Crystal & Symmetry & Case & Method & Remark & Result \\
\hline
Zr2FeSi2 & P4/mbm & (100) surface, 9.2 Å film & optB88-vdW & - & work function φ 3.59 eV \\
Zn$_{4}$KP$_{3}$ & R$\bar{3}$m & copper substituting for zinc (Cu$_{\mathrm{Zn}}$) (4-fold site), 1 out of 16 & GGA-PBEsol & - & computed maximum gap around the Fermi energy 0.328 eV; computed E$_{gap}$ (HOMO-LUMO) 0.000 eV \\
Hg$_{4}$CdS$_{2}$Se$_{3}$ & Imm2 & (100)-oriented surface, 8.5 Å thick & HISS & doubtful: it includes the strain energy of another functional's geometry & γ$_{surf}$ 0.23 J/m² \\
FeZrSb & P6$_{3}$mc & (11$\bar{2}$0)-oriented surface, 10.8 Å thick & GAM & - & magnetization M 0.59 Bohr magnetons per atom \\
AgAuZr$_{6}$ & I4/mmm & (100)-oriented surface, 6.7 Å thick & EAM (force field) & - & γ$_{surf}$ 1.32 J/m² \\
MnZn & Pm-3m & - & GGA-PBEsol & - & magnetization M 1.40 Bohr magnetons per atom \\
Ti2NbRu6Al3 & P-3m1 & Ta substituting for Nb, 1 in 4 & HSE & - & ΔE$_{sub}$ -0.33 eV \\
Ag$_{2}$Mg$_{3}$Sr & P6/mmm & neutral missing strontium atom (V$_{\mathrm{Sr}}$), 36-atom supercell & HISS & - & electronic density of states near the Fermi level (within about 0.4 eV) 0.424 states/eV per atom \\
Ti2CoPd & P4/mmm & (110) surface, 7.9 Å film & GGA-PBEsol & - & γ$_{surf}$ 2.06 J/m² \\
LiK$_{2}$Sb & Cmcm & sodium substituting for lithium (Na$_{\mathrm{Li}}$), 1 out of 8 & r²SCAN & - & unit cell dimension a 10.54 Å; unit-cell parameter b 8.738 Å; c-axis lattice parameter 6.282 Å; ⟨d⟩ from the doped site to its 2 NNs 2.912 Å; ΔV/V (per-atom volumes) 1.399 % \\
VTi$_{2}$Si$_{3}$ & Amm2 & (010)-oriented surface, 5.6 Å thick & PET-MAD-S 1.6 (machine-learned potential) & - & γ$_{surf}$ 2.32 J/m² \\
AuAg$_{3}$Ca$_{2}$Ge$_{2}$S$_{8}$ & P2 & - & r2SCAN+rVV10 & doubtful: it includes the strain energy of another functional's geometry & mixing energy relative to CaAg$_{2}$GeS$_{4}$ and CaAu$_{2}$GeS$_{4}$ in the I222 structure 4.187 meV per atom \\
β-diuranium trinitride & - & sulfur substituting for nitrogen (S$_{\mathrm{N}}$) (4-fold site), 1 out of 18 & DFT-LDA & - & electronic density of states near the Fermi level (within about 0.4 eV) 1.492 states/eV per atom; spin polarisation near the Fermi level 39.50 %; total spin magnetic moment of the cell 15.83 Bohr magnetons; maximum site-projected spin moment 1.161 Bohr magnetons \\
rock-salt scandium monoselenide & Fm$\bar{3}$m & carbon substituting for selenium (C$_{\mathrm{Se}}$), 1 out of 16 & SOGGA11 & - & ΔE$_{sub}$ 1.63 eV \\
AlZnCu$_{2}$Se$_{4}$ & I$\bar{4}$2m & silicon substituting for aluminum (Si$_{\mathrm{Al}}$), 1 out of 4 & HSE & - & electronic density of states near the Fermi level (within about 0.4 eV) 0.381 states/eV per atom \\
GaPtV$_{6}$ & Pm$\bar{3}$ & neutral missing gallium atom (Va$_{\mathrm{Ga}}$), pure-element reservoirs, 32-atom supercell & MS-PBEl & doubtful: it includes the strain energy of another functional's geometry & formation energy E$_{f}$ 4.08 eV \\